DFT results

harmonic transition-state theory on optB88-vdW//rev-vdW-DF2 gives N(CH<sub>3</sub>)<sub>2</sub>_ads → CH<sub>3</sub>NCH<sub>2</sub>_ads + H_ads on aluminum-terminated RuAl(100) (remark: the same calculation in rev-vdW-DF2 missed its lab check on barriers) a lg(k<sub>fwd</sub>/s⁻¹) at 200 °C of 2.5, a lg(k<sub>fwd</sub>/s⁻¹) at 300 °C of 4.5, a lg(k<sub>fwd</sub>/s⁻¹) at 400 °C of 5.8 and a 300 °C reverse rate constant per site at unit coverages, log10(k/s⁻¹) of 6.4. transition-state theory on optB88-vdW//r2SCAN+rVV10 gives Si2Cl6 adsorbed on methylated amorphous SiO<sub>2</sub> with 2.8 Si-CH<sub>3</sub>/nm² and 1.4 OH/nm² (model of SiOCH) (1.45 nm² supercell, gas pressure 10 Pa) (remark: not checked against measurements; one patch of a glass that a learned potential made; the slab may have a lower form) a log10 θ<sub>mol</sub>,eq (fractional, non-reactive) at 250 °C of -6.6. detailed balance with unit sticking on optB88-vdW//rev-vdW-DF2 gives adsorbed CH<sub>3</sub>NC(CH<sub>3</sub>)NCH<sub>2</sub> on Ru(10-15) (remark: the same calculation in rev-vdW-DF2 missed its lab check on binding energies) a log10 k<sub>des</sub>(200 °C) in s⁻¹ of -20.1, a log10 k<sub>des</sub>(300 °C) in s⁻¹ of -13.4 and a log10 k<sub>des</sub>(400 °C) in s⁻¹ of -8.6. RPBE//rev-vdW-DF2 gives W(CO)* → W* + CO* on the W(110) surface (remark: the top lies below the separated reactants or products) an E<sub>a</sub> from the adsorbed reactant of 0.07 eV. DFT-HSE06 gives interstitial H near the Si(110)/SiO<sub>2</sub> interface (depth of 5.2 Å in amorphous SiO<sub>2</sub> from interface 2, 1 O neighbor(s) in charge state +1, 1 Si neighbor(s) in charge state -1) (remark: one site in one model) a net spin magnetic moment in charge state +1 of 0.00 μ_B, a d(H–O), shortest bond of the H atom, q = +1 of 0.989 Å and an IAO charge of the H atom, charge state +1 of 0.44 e. HSE06 (partly with r2SCAN force constants) + T-matrix predicts that Hf on Ga's site in beta-Ga2O3 (C2/m) (octahedral Ga site, charge +1) (remark: not checked against measurements; the defect's scattering is probably a little low; a weak resonance can come from the cell's size) has a frequency of resonant phonon scattering of 2.4 THz. r2SCAN+rVV10 gives a free-standing (101) film of 4 cation layers cut from polar orthorhombic (Pca21) ZrO2 (polar axis c, with 3 H2O taken up on each face and 1 × (H⁺ taken off on the positive face and H⁺ added on the negative face) per 37 Å² cell) (remark: not checked against measurements) an avg. H<sub>2</sub>O–cation bond length (H<sub>2</sub>O bound to 1 cation, negative polar face) of 2.37 Å and a mean net charge from Bader analysis of H<sub>2</sub>O with 1 cation neighbour on the polarisation's negative face of 0.00 e. HSE06 ΔSCF gives an O atom (bonded to 1 Si at 1.57 Å and 1 Hf at 1.95 Å with an angle of 165°; 2.6 Å from the defect's centre; 0.7 Å into the amorphous SiO2 from the interface) at an O vacancy (charge -2; 1.8 Å into the monoclinic HfO2 from the interface) in a stack of monoclinic HfO<sub>2</sub>(001)/amorphous SiO<sub>2</sub> stack (remark: atoms' shifts narrowly missed their lab check; one small model of the interface; includes this model's interface dipole) an O 1s BE shift vs. the mean BE inside defect-free m-HfO<sub>2</sub> of -0.73 eV. HSE06 ΔSCF on r2SCAN geometries gives a Ga atom (neighbours O at 1.79, 1.80, 1.89 and 1.93 Å; nearest metal In at 3.04 Å) in amorphous InGaZnO4 of low density (5.53 g/cm³) (defect-free, quenched sample 5) (remark: not checked against measurements; a learned potential made the glass) a Ga 2p core-level shift (CLS) from the mean Ga binding energy in the pristine film of 0.50 eV. r2SCAN+rVV10 predicts that an F atom (in F4Mo; bonded to Mo; one of 3 alike) of reacted MoF6 (split into F4Mo (on Mo and O) and 2 × F (on Mo)) on Mo(110), with half a layer of O in threefold hollows (2×1) (coverage 0.89 per nm²) (remark: other products may be lower) has a fluorine–molybdenum bond length of 1.85 Å and a perpendicular height above the outermost heavy atom of the adsorbate-free substrate of 2.4 Å. transition-state theory on rev-vdW-DF2//r2SCAN+rVV10 (no better than guessing on published processes) predicts that the initial uptake of tetrakis(dimethylamido)hafnium after the inhibitor bis(dimethylamino)dimethylsilane (100 Pa; a layer with a one-molecule gap in each cell wherever it stays) on pair of bare Ru(0001) and, as its reference, amorphous HfO<sub>2</sub> with 6.7 OH/nm² (P<sub>prec</sub> = 10 Pa) (remark: this method missed its lab check on sticking probabilities; first steps on ideal surfaces, not a film's selectivity; one patch of a glass that a learned potential made; this approach missed its lab check on selectivity; uptake on HfO2 may be too high; uptake on Ru(0001) is rough) has a log10 of the Ru(0001)/HfO<sub>2</sub> uptake rate ratio at 150 °C of -6.1, a log10 of the Ru(0001)/HfO<sub>2</sub> uptake rate ratio at 250 °C of -7.0 and a log10 of the Ru(0001)/HfO<sub>2</sub> uptake rate ratio at 350 °C of -7.3. r2SCAN + T-matrix and Boltzmann transport gives a vacancy on As's site in cubic boron arsenide (q = +1, defect density 1×10²⁰ cm⁻³, without phonon-carrier scattering) (remark: this method missed its lab check on dopants that give free carriers; a lower structure may have been missed; this charge state may not be the stable one) a loss of lattice thermal conductivity (LTC) at 300 K of 93 % and a Δ(1/κ) at 300 K of 9.5 m K/kW.